EAM (force field) run on Fe5Co2Pd2Ni (Amm2, #38), +2% strain along [100], no Poisson relaxation (remark: doubtful: it relaxed to a cell whose proportions differ from the given one's by over 8%) finished: energy relative to the unstrained structure = 2.963 meV/atom, uniaxial stress (+ tensile, − compressive) = 3.830 GPa
PBE+D3 run on K5RbS6 (Amm2, #38), biaxial ε∥ = -1.5%, (100) plane finished: energy relative to the unstrained structure = 1.834 meV/atom, mean in-plane stress (negative in compression) = -0.624 GPa
PBEsol run on Al3AsSb2 (P3m1, #156), biaxial ε∥ = -1.5%, (11-20) plane (remark: doubtful: it includes the strain energy of another functional's geometry) finished: energy relative to the unstrained structure = -2.371 meV/atom
MACE-MPA-0 (machine-learned potential) run on Co3Ni4Cu (P3m1, #156), biaxial ε∥ = -1%, (10-10) plane finished: energy relative to the unstrained structure = 2.411 meV/atom, mean in-plane stress (negative in compression) = -3.563 GPa
PET-OMat-S (machine-learned potential) run on Ti3Mn3InSb (Amm2, #38), +2.4% (001) biaxial strain, out-of-plane dimension fixed finished: energy relative to the unstrained structure = 11.98 meV/atom, mean in-plane stress (negative in compression) = 4.701 GPa
EAM (force field) run on hcp silver, -3.6% (0001) biaxial strain, out-of-plane dimension fixed finished: energy relative to the unstrained structure = 39.17 meV/atom, mean in-plane stress (negative in compression) = -11.34 GPa
PBEsol run on Zn6S2Se3Te (Cm, #8), -3.6% strain along [010], no Poisson relaxation finished: energy relative to the unstrained structure = 11.17 meV/atom, uniaxial stress (+ tensile, − compressive) = -4.436 GPa
PET-MAD-S 1.6+D3(BJ) (machine-learned potential) run on ordered Ge0.5Si0.5O2 (Cmmm, #65), +2% (100) biaxial strain, out-of-plane dimension fixed finished: energy relative to the unstrained structure = 15.09 meV/atom, mean in-plane stress (negative in compression) = 13.55 GPa
PET-OMat-S (machine-learned potential) run on MnFe3 (R-3m, #166), biaxial ε∥ = +0.5%, (11-20) plane finished: energy relative to the unstrained structure = 0.608 meV/atom, mean in-plane stress (negative in compression) = 1.646 GPa
PBE run on Pb4Zn2SeTe5 (Pm), -0.8% biaxial strain in the (010) plane finished: energy relative to the unstrained structure = 0.657 meV/atom, mean in-plane stress (negative in compression) = -0.331 GPa
PBE+U run on sodium manganese dioxide (NaMnO2) (P-1, #2), uniaxial strain ε = +0.5% along [001] (remark: doubtful: it includes the strain energy of another functional's geometry) finished: energy relative to the unstrained structure = -0.226 meV/atom
PET-OMat-S (machine-learned potential) run on CuPt-ordered Ga0.5Al0.5As (R3m, #160), uniaxial strain ε = -1.5% along [1-100] finished: energy relative to the unstrained structure = 1.683 meV/atom, uniaxial stress (+ tensile, − compressive) = -1.530 GPa
MACE-MPA-0 (machine-learned potential) run on RuNbO4 (Cmmm, #65), biaxial ε∥ = +0.8%, (100) plane finished: energy relative to the unstrained structure = 1.836 meV/atom, mean in-plane stress (negative in compression) = 3.139 GPa
SevenNet-l3i5+D3(BJ) (machine-learned potential) run on HfF2I2 (Cmmm), +0.8% uniaxial strain along [100] finished: energy relative to the unstrained structure = 0.944 meV/atom, uniaxial stress (+ tensile, − compressive) = 1.210 GPa
GFN1-xTB (tight binding) run on In6GaAlN8 (Pm, #6), biaxial ε∥ = -1%, (001) plane finished: energy relative to the unstrained structure = 1.604 meV/atom, mean in-plane stress (negative in compression) = -1.457 GPa
PBEsol run on Ga4PAsSb2 (Cm, #8), biaxial ε∥ = +1.6%, (001) plane finished: energy relative to the unstrained structure = 4.498 meV/atom, mean in-plane stress (negative in compression) = 1.782 GPa
PBE run on ordered NiGe0.5Si0.5 (Pmc21, #26), uniaxial strain ε = +2% along [001] (remark: doubtful) finished: energy relative to the unstrained structure = 2.673 meV/atom
LDA run on Hf3Ti2Ga3 (P63/mcm, #193), biaxial ε∥ = +1.2%, (0001) plane finished: energy relative to the unstrained structure = 3.996 meV/atom, mean in-plane stress (negative in compression) = 3.041 GPa
MACE-MPA-0 (machine-learned potential) run on scandium aluminate (ScAlO3) (C2/m, #12), -3% strain along [010], no Poisson relaxation finished: energy relative to the unstrained structure = 10.32 meV/atom, uniaxial stress (+ tensile, − compressive) = -10.71 GPa
PET-MAD-S 1.6 (machine-learned potential) run on TiSn2Si3O12 (P2, #3), biaxial ε∥ = -1%, (100) plane finished: energy relative to the unstrained structure = 0.527 meV/atom, mean in-plane stress (negative in compression) = -0.545 GPa
PBEsol run on cuprous aluminate (CuAlO2) (Pna21, #33), biaxial ε∥ = +1%, (010) plane finished: energy relative to the unstrained structure = 0.958 meV/atom, mean in-plane stress (negative in compression) = 1.601 GPa
MACE-MPA-0 (machine-learned potential) run on IrCo3Si4 (R3, #146), biaxial ε∥ = -3%, (0001) plane finished: energy relative to the unstrained structure = 29.42 meV/atom, mean in-plane stress (negative in compression) = -14.31 GPa
EAM (force field) run on L12 AuCu3, +1.5% [110]/[001] shear strain finished: energy relative to the unstrained structure = 0.712 meV/atom, shearing stress (τ) = 1.169 GPa
LDA run on Ga3Al3N2P4 (Cm, #8), biaxial ε∥ = +1.6%, (010) plane (remark: doubtful) finished: energy relative to the unstrained structure = 5.762 meV/atom
PBE run on zinc-blende InAs (F-43m), -2.4% biaxial strain in the (001) plane finished: energy relative to the unstrained structure = 7.621 meV/atom, mean in-plane stress (negative in compression) = -1.776 GPa
PBE run on copper(I) vanadate (Cu3VO4) (I-42m, #121), uniaxial strain ε = +2% along [100] finished: energy relative to the unstrained structure = 0.257 meV/atom, uniaxial stress (+ tensile, − compressive) = 0.361 GPa
PBE run on GaAlAsSb (P3m1, #156), biaxial ε∥ = +0.8%, (0001) plane finished: energy relative to the unstrained structure = 1.288 meV/atom, mean in-plane stress (negative in compression) = 1.008 GPa
PBE run on zinc metatitanate (ZnTiO3) (Pna21, #33), biaxial ε∥ = +1.5%, (001) plane finished: energy relative to the unstrained structure = 3.004 meV/atom, mean in-plane stress (negative in compression) = 3.248 GPa
MACE-MPA-0 (machine-learned potential) run on GeSi2O6 (C222, #21), uniaxial strain ε = +1% along [100] finished: energy relative to the unstrained structure = 0.585 meV/atom, uniaxial stress (+ tensile, − compressive) = 1.271 GPa
LDA run on 3R-molybdenum diselenide, biaxial ε∥ = +1%, (0001) plane finished: energy relative to the unstrained structure = 2.489 meV/atom, mean in-plane stress (negative in compression) = 2.231 GPa
PET-MAD-S 1.6+D3(BJ) (machine-learned potential) run on Ga8As7P (P3m1), -1.6% biaxial strain in the (0001) plane finished: energy relative to the unstrained structure = 5.871 meV/atom, mean in-plane stress (negative in compression) = -2.774 GPa
PBE+D3(BJ) run on Ga4TeSeS2 (P3m1, #156), uniaxial strain ε = -2% along [1-100] finished: energy relative to the unstrained structure = 2.714 meV/atom, uniaxial stress (+ tensile, − compressive) = -1.697 GPa